Formula	Symmetry	Functional	Result
KNa₂GdBr₆	R3	HSE06 hybrid DFT	computed direct gap E_g^dir 5.55 eV; computed energy gap including spin-orbit interaction 5.24 eV
Sb2SiSe4	R3m	HSE06 hybrid DFT	computed direct gap E_g^dir 0.28 eV; computed energy gap including spin-orbit interaction 0.00 eV
Y2MgSe4	Fd-3m	HSE06 hybrid DFT	computed direct gap E_g^dir 2.18 eV; computed energy gap including spin-orbit interaction 2.04 eV
CaCoOSe	P6₃mc	HSE06 hybrid DFT	computed direct gap E_g^dir 2.80 eV
Mg4ZnO5	I4/m	HSE06+D3	computed direct gap E_g^dir 6.08 eV; D_calc 4.45 g/cm3; signed distance to the hull of all other phases (positive above) 13 meV atom⁻¹
SrLaMgTaO₆	P2₁	HSE06 hybrid DFT	computed direct gap E_g^dir 5.91 eV; computed energy gap including spin-orbit interaction 5.83 eV
InAsSe₃	Cmc2₁	HSE06 hybrid DFT	computed direct gap E_g^dir 1.77 eV
Ca₅Pb₂GaBr₁₆	Cm	HSEsol	computed direct gap E_g^dir 0.93 eV; D_calc 3.96 g/cm3; signed distance to the hull of all other phases (positive above) 50 meV atom⁻¹
RbGd₂CuSe₄	Cmcm	HSE06 hybrid DFT	computed direct gap E_g^dir 1.90 eV; computed energy gap including spin-orbit interaction 1.70 eV
ZnIn₄P₄S	R3m	HSE06 hybrid DFT	computed direct gap E_g^dir 1.34 eV; computed energy gap including spin-orbit interaction 1.30 eV
HfSi2O6	C2/c	HSE06 hybrid DFT	computed direct gap E_g^dir 7.52 eV
MoSb₂O₆	P1̄	HSE06 hybrid DFT	computed direct gap E_g^dir 2.40 eV
pyrochlore yttrium digermanate	-	PBE0	computed direct gap E_g^dir 6.13 eV; computed energy gap including spin-orbit interaction 6.02 eV; D_calc 5.97 g/cm3; signed distance to the hull of all other phases (positive above) 11 meV atom⁻¹
K₄Na₂Si₆O₁₅	C2/c	HSE06 hybrid DFT	computed direct gap E_g^dir 6.00 eV
ScCrO3	R3c	HSE06 hybrid DFT	computed direct gap E_g^dir 4.62 eV
Hg3GeO2F6	P-3m1	HSE06+D3	computed direct gap E_g^dir 3.59 eV; computed energy gap including spin-orbit interaction 3.46 eV; D_calc 6.90 g/cm3; signed distance to the hull of all other phases (positive above) -75 meV atom⁻¹